Sulfur-site tellurium (site 2 of 2) in tantalum sulfide TaS<sub>2</sub> in R-3m, No. 166 (on 1 of 16 sublattice sites) was studied in HISS, where its mean density of states in a window of roughly ±0.4 eV centred on E<sub>F</sub> equals 0.356 states/eV per atom.
Titanium-site tantalum (3-fold site) in Ti<sub>8</sub>SiC<sub>3</sub> in R-3m, No. 166 (on 1 of 16 sublattice sites) was studied in MS-B86bl, where its mean density of states in a window of roughly ±0.4 eV centred on E<sub>F</sub> equals 0.687 states/eV per atom.
A neutral carbon self-interstitial in titanium platinum carbide Ti<sub>3</sub>PtC<sub>2</sub> in P6<sub>3</sub>/mmc, No. 194 (supercell size: 48 atoms) was studied in r²SCAN+SOC, where its mean density of states in a window of roughly ±0.4 eV centred on E<sub>F</sub> equals 0.469 states/eV per atom.
Within HSE06, K substituting for Sr in LiSr2RuO6 in P21/c (1 in 8) (remark: doubtful: the cell isn't fully relaxed) is found to have a mean density of states in a window of roughly ±0.4 eV centred on E<sub>F</sub> of 0.027 states/eV per atom, an electron spin polarization in an energy window around E<sub>F</sub> of 55.30 %, a net μ<sub>spin</sub> per cell of 3 Bohr magnetons and a largest atomic spin magnetic moment of 0.533 Bohr magnetons.
B33 ZrAl was studied in SG4, where its mean density of states in a window of roughly ±0.4 eV centred on E<sub>F</sub> equals 0.810 states/eV per atom.
Within r2SCAN, Rh<sub>3</sub>Ni<sub>2</sub> intermetallic in I4/mmm, No. 139 (remark: doubtful: the cells may be in different spin or electronic states, so their differences needn't come from the stated change) is found to have a mean density of states in a window of roughly ±0.4 eV centred on E<sub>F</sub> of 1.587 states/eV per atom.
Within HSEsol, a neutral silicon vacancy (5-fold site) in Pt<sub>2</sub>GeSi<sub>2</sub> in P-1, No. 2 (supercell size: 30 atoms) is found to have a mean density of states in a window of roughly ±0.4 eV centred on E<sub>F</sub> of 0.267 states/eV per atom.
Within r2SCAN, a neutral germanium-on-gold antisite defect (next to 1 Au and 2 Ge) in barium gold germanide Ba<sub>2</sub>Au<sub>3</sub>Ge in Pmm2, No. 25 (supercell size: 24 atoms) is found to have a mean density of states in a window of roughly ±0.4 eV centred on E<sub>F</sub> of 0.485 states/eV per atom.
Within HSE12, a neutral arsenic vacancy in niobium nickel arsenide Nb<sub>4</sub>NiAs in P4/mcc, No. 124 (supercell size: 24 atoms) is found to have a mean density of states in a window of roughly ±0.4 eV centred on E<sub>F</sub> of 0.634 states/eV per atom.
Manganese-site bismuth in MnIn<sub>2</sub>S<sub>2</sub>Se<sub>2</sub> in Cm, No. 8 (on 1 of 4 sublattice sites) was studied in LDA, where its mean density of states in a window of roughly ±0.4 eV centred on E<sub>F</sub> equals 0.223 states/eV per atom, its electron spin polarization in an energy window around E<sub>F</sub> equals -5.29 %, its net μ<sub>spin</sub> per cell equals 4.862 Bohr magnetons and its largest atomic spin magnetic moment equals 4.385 Bohr magnetons.
the calcium platinum rhodium germanide Ca<sub>3</sub>Pt<sub>2</sub>Rh<sub>2</sub>Ge<sub>4</sub> in Immm, No. 71 was studied in PBEsol, where its mean density of states in a window of roughly ±0.4 eV centred on E<sub>F</sub> equals 0.409 states/eV per atom.
Within rev-vdW-DF2, Ti substituting for Pd in PdSe2 in Pa-3 (1 in 8) is found to have a mean density of states in a window of roughly ±0.4 eV centred on E<sub>F</sub> of 0.637 states/eV per atom.
A neutral fluorine vacancy (site 2 of 3) in platinum indium fluoride PtInF<sub>6</sub> in P-1, No. 2 (supercell size: 32 atoms) was studied in r²SCAN+D3(BJ) (remark: doubtful: the average over energy may be far from the value at the Fermi level itself, and can even change the other way), where its mean density of states in a window of roughly ±0.4 eV centred on E<sub>F</sub> equals 0.193 states/eV per atom.
Within HSE06, a neutral Zn vacancy in Cu9ZnGa2 in P4/mmm (48-atom cell) is found to have a mean density of states in a window of roughly ±0.4 eV centred on E<sub>F</sub> of 0.218 states/eV per atom.
Within LDA, nickel-site manganese (14-fold site) in ScNi<sub>5</sub>Al<sub>4</sub> intermetallic in P4/mmm, No. 123 (on 1 of 20 sublattice sites) is found to have a mean density of states in a window of roughly ±0.4 eV centred on E<sub>F</sub> of 0.514 states/eV per atom.
Within r2SCAN, iridium-site platinum in Mg<sub>5</sub>IrPd<sub>4</sub> intermetallic in P4/mmm, No. 123 (on 1 of 4 sublattice sites) is found to have a mean density of states in a window of roughly ±0.4 eV centred on E<sub>F</sub> of 0.271 states/eV per atom.
Within PBEsol, Ni<sub>2</sub>AuIn<sub>2</sub> intermetallic in P3m1, No. 156 is found to have a mean density of states in a window of roughly ±0.4 eV centred on E<sub>F</sub> of 0.567 states/eV per atom.
Ga substituting for Ge (5-fold site) in LaCoGe3 in I4mm (1 in 15) was studied in HSE06, where its mean density of states in a window of roughly ±0.4 eV centred on E<sub>F</sub> equals 0.269 states/eV per atom.
Within LDA, Ta<sub>2</sub>Ru intermetallic in Fmmm, No. 69 (remark: doubtful: the average over energy may be far from the value at the Fermi level itself, and can even change the other way) is found to have a mean density of states in a window of roughly ±0.4 eV centred on E<sub>F</sub> of 0.776 states/eV per atom.
Within WC, nitrogen-site sulfur (site 6 of 8) in zirconium tantalum niobium nitride ZrTa<sub>4</sub>Nb<sub>3</sub>N<sub>8</sub> in P3m1, No. 156 (12.5% S substitution) is found to have a mean density of states in a window of roughly ±0.4 eV centred on E<sub>F</sub> of 0.358 states/eV per atom.
Within r2SCAN, Si5C in P2/m is found to have a mean density of states in a window of roughly ±0.4 eV centred on E<sub>F</sub> of 0.084 states/eV per atom.
Tantalum-site arsenic (site 2 of 2) in 6R-TaSe<sub>2</sub> in R3m, No. 160 (on 1 of 8 sublattice sites) was studied in rVV10+SOC, where its mean density of states in a window of roughly ±0.4 eV centred on E<sub>F</sub> equals 0.402 states/eV per atom.
Within optPBE-vdW, Zr substituting for Ti in L12 TiAl3 in Pm-3m (1 in 8) is found to have a mean density of states in a window of roughly ±0.4 eV centred on E<sub>F</sub> of 0.549 states/eV per atom.
Ta<sub>5</sub>Pd intermetallic in P-1, No. 2 was studied in rVV10, where its mean density of states in a window of roughly ±0.4 eV centred on E<sub>F</sub> equals 0.780 states/eV per atom.
Within r2SCAN, Sc<sub>2</sub>PtPd intermetallic in P4/mmm, No. 123 is found to have a mean density of states in a window of roughly ±0.4 eV centred on E<sub>F</sub> of 0.605 states/eV per atom.
Within PBEsol, In<sub>9</sub>Sn<sub>2</sub>Bi intermetallic in P4/mmm, No. 123 is found to have a mean density of states in a window of roughly ±0.4 eV centred on E<sub>F</sub> of 0.505 states/eV per atom.
Li substituting for Pd (14-fold site) in Sc4IrPd3 in P4/mmm (1 in 12) was studied in r²SCAN+rVV10+SOC, where its mean density of states in a window of roughly ±0.4 eV centred on E<sub>F</sub> equals 0.610 states/eV per atom.
Within MS-PBEl, a neutral gold vacancy in La<sub>2</sub>AuAl<sub>7</sub> intermetallic in P4mm, No. 99 (supercell size: 40 atoms) is found to have a mean density of states in a window of roughly ±0.4 eV centred on E<sub>F</sub> of 0.356 states/eV per atom.
A neutral silicon vacancy (10-fold site) in titanium tantalum nickel silicide TiTaNi<sub>2</sub>Si<sub>2</sub> in Amm2, No. 38 (supercell size: 24 atoms) was studied in rev-vdW-DF2, where its mean density of states in a window of roughly ±0.4 eV centred on E<sub>F</sub> equals 0.672 states/eV per atom.
Mo substituting for Nb (site 2 of 2) in Ti2Si3Nb2C7 in Cm (1 in 6) was studied in HSE06, where its mean density of states in a window of roughly ±0.4 eV centred on E<sub>F</sub> equals 0.230 states/eV per atom.
Within r²SCAN+D3(BJ)-ATM, Nb<sub>4</sub>AlGeC<sub>2</sub> in P-6m2, No. 187 is found to have a mean density of states in a window of roughly ±0.4 eV centred on E<sub>F</sub> of 0.394 states/eV per atom.
Cobalt-site copper in CoIn<sub>5</sub> intermetallic in I4/mcm, No. 140 (on 1 of 4 sublattice sites) was studied in HSE06, where its mean density of states in a window of roughly ±0.4 eV centred on E<sub>F</sub> equals 0.334 states/eV per atom.